r2SCAN+rVV10 predicts that a substrate-free ZrO2 film with a thickness of 8 cation layers, cut parallel to the (101) plane of the polar Pca21 crystal (polar axis c, at -1.5% biaxial strain, with 1 × (OH⁻ added on the positive face and H⁺ added on the negative face) per 36 Å² cell) (remark: not checked against measurements) has an in-plane σ_bulk parallel to the 4.99 Å cell edge at the same strain (σ > 0 in tension) of -6.26 GPa, a yy component of the bulk stress tensor at equal strain (x along the 4.99 Å cell vector, z along the film normal, positive for tension) of -5.62 GPa, an absolute off-diagonal in-plane stress σ_xy of the equally strained bulk crystal (x ∥ 4.99 Å lattice vector) of 0.06 GPa, an in-plane surface stress τ in the direction of the 4.99 Å cell vector (positive in tension) of 1.19 N/m, a transverse surface stress (90° to the 4.99 Å cell axis, tensile > 0) of 5.18 N/m and a shear surface stress along the 4.99 Å cell edge (absolute value) of 1.30 N/m. r2SCAN+rVV10 predicts that a free-standing (100) film of 6 cation layers cut from antipolar orthorhombic (Pbca) Hf0.5Zr0.5O2 (indexed on a 10.0 × 5.2 × 5.1 Å cell, Hf and Zr in alternate planes, at -1.5% biaxial strain, bare) (remark: not checked against measurements) has an in-plane σ_bulk parallel to the 4.99 Å cell edge at the same strain (σ > 0 in tension) of -6.38 GPa, a yy component of the bulk stress tensor at equal strain (x along the 4.99 Å cell vector, z along the film normal, positive for tension) of -7.01 GPa, an absolute off-diagonal in-plane stress σ_xy of the equally strained bulk crystal (x ∥ 4.99 Å lattice vector) of 0.01 GPa, an in-plane surface stress τ in the direction of the 4.99 Å cell vector (positive in tension) of 1.13 N/m, a transverse surface stress (90° to the 4.99 Å cell axis, tensile > 0) of 3.33 N/m and a shear surface stress along the 4.99 Å cell edge (absolute value) of 1.91 N/m.